Within rev-vdW-DF2, the HCOOH* → HCO* + OH* step on acac-precovered Ru(10-15) (1.8 acac nm⁻²) (1.69 nm² cell, acac: acetylacetonate) (remark: this method missed its lab check on clean surfaces' barriers) is found to have a reaction barrier measured from the adsorbed reactant of 0.44 eV and an activation barrier for the back reaction starting from separately adsorbed products of 1.35 eV. Within r²SCAN+rVV10//rev-vdW-DF2, the reaction Si2H6* → SiH3SiH2* + H* on Si-terminated Mo3Si(110) precovered with 17.0 O per nm² (1.35 nm² cell) (remark: the same calculation in rev-vdW-DF2 missed its lab check on clean surfaces' barriers; the surface itself rearranges; the layer rearranges into a lower form than its reference; it may split as it lands; the layer has a lower arrangement that the search missed; the barrier may be too high, as the path starts above the reactants' lowest state; counts from the reactant's rearranged layer; the top may be too high, as its layer is in a higher form than the reactant's; the search may have missed a lower arrangement of the layer; may include a further rebuilding of the surface) is found to have a reaction barrier measured from the adsorbed reactant of 4.59 eV. MoO2I2(ads) → MoO2I(ads) + I(ads) on Mo(110) at a NH precoverage of 10.7 nm⁻² (1.12 nm² of surface per periodic cell) was studied in RPBE//rev-vdW-DF2 (remark: the layer rearranges into a higher form than its reference, and a lower one may exist), where its reaction barrier measured from the adsorbed reactant equals 0.73 eV, its transition-state energy referenced to the vapour-phase reactant equals 0.01 eV and its change in transition-state energy from the clean surface, with both energies relative to the gas equals 3.70 eV. Within RPBE//rev-vdW-DF2, the reaction cyclo[CH2CH2CH2CH2CH2CH2CH2CH]* → cyclo[CH2CH2CH2CH2CH2CH2CHCH]* + H* on Rh(100) is found to have a reaction barrier measured from the adsorbed reactant of 0.11 eV. the decomposition of MoF6* to MoF5* + F* over silicon-terminated tetragonal MoSi2(112) with preadsorbed hydrogen (7.3 atoms/nm²) (1.24 nm² of surface per periodic cell) was studied in RPBE//rev-vdW-DF2 (remark: the layer rearranges into a higher form than its reference, and a lower one may exist; a ligand has nearly left the adsorbed molecule; the surface itself rearranges; the saddle is mainly another motion than the bond's breaking), where its reaction barrier measured from the adsorbed reactant equals 0.47 eV. Within rev-vdW-DF2, the reaction Ni(Me-amd)2* → Ni(CH3NC(CH3)NCH2)(Me-amd)* + H* on Ni/Si-terminated NiSi(111) precovered with 2.6 N(CH3)2 per nm² (1.54 nm² cell, Me-amd: N,N'-dimethylacetamidinate) (remark: this method missed its lab check on clean surfaces' barriers; the surface itself rearranges; a bond is so stretched that an adsorbate may be little more than its pieces; the layer rearranges into a higher form than its reference, and a lower one may exist; only an estimate, as no saddle converged) is found to have a reaction barrier measured from the adsorbed reactant of 1.33 eV. Within rev-vdW-DF2, the reaction SiH3N(CH3)2* → N(CH3)2* + SiH3* on Si-terminated CoSi2(111) precovered with 2.7 Me-amd per nm² (1.49 nm² cell, Me-amd: N,N'-dimethylacetamidinate) (remark: this method missed its lab check on clean surfaces' barriers; an adsorbed state may be short-lived; the layer has a lower arrangement that the search missed; the layer rearranges into a higher form than its reference, and a lower one may exist; only an estimate, as no saddle converged) is found to have a reaction barrier measured from the adsorbed reactant of 1.14 eV. Within RPBE//rev-vdW-DF2, cyclo[CH2CH2CH2CHCHCH]* → chd* + H* on Ir(100) (chd: 1,3-cyclohexadiene) is found to have a reaction barrier measured from the adsorbed reactant of 0.48 eV. Within r²SCAN+rVV10//rev-vdW-DF2, AlH(CH3)2* dissociation to AlH(CH3)* and CH3* on the Al-terminated RuAl(100) surface at a precoverage of 13.0 F nm⁻² (1.07 nm² of surface per periodic cell) (remark: the same calculation in rev-vdW-DF2 missed its lab check on clean surfaces' barriers; the surface itself rearranges; the barrier may be too high, as the path starts above the reactants' lowest state; the saddle has no imaginary mode on a rigid slab; the layer rearranges into a higher form than its reference, and a lower one may exist; the saddle is mainly another motion than the bond's breaking) is found to have a reaction barrier measured from the adsorbed reactant of 1.09 eV. the reaction Al(N(CH3)2)3* → Al(N(CH3)2)2* + N(CH3)2* on Al/Ni-terminated NiAl(110) precovered with 2.4 acac per nm² (1.64 nm² cell, acac: acetylacetonate) was studied in optB88-vdW//rev-vdW-DF2 (remark: the same calculation in rev-vdW-DF2 missed its lab check on clean surfaces' barriers), where its reaction barrier measured from the adsorbed reactant equals 0.82 eV, its transition-state energy referenced to the vapour-phase reactant equals 0.14 eV and its change in transition-state energy from the clean surface, with both energies relative to the gas equals 2.12 eV. the dissociation of adsorbed Rh(CH2CHCH2)(CO)2 into adsorbed Rh(CO)2 and CH2CHCH2 on the Al/Rh-terminated RhAl(110) surface bearing 4.0 C2H5 per nm² (1.01 nm² of surface per periodic cell) was studied in RPBE//rev-vdW-DF2 (remark: the layer rearranges into a higher form than its reference, and a lower one may exist; DFT didn't follow the whole path; the reactant is unbound in this method, so this means little), where its reaction barrier measured from the adsorbed reactant equals 1.54 eV. Within RPBE//rev-vdW-DF2, the reaction Ni(CH2CHCH2)(Cp)* → Ni(CH2CCH2)(Cp)* + H* on Ni-terminated δ-Ni2Si(100) (axes b < a < c) precovered with 13.4 Si per nm² (1.05 nm² of surface per periodic cell) (remark: the surface itself rearranges) is found to have a reaction barrier measured from the adsorbed reactant of 2.43 eV and a transition-state energy referenced to the vapour-phase reactant of 1.45 eV.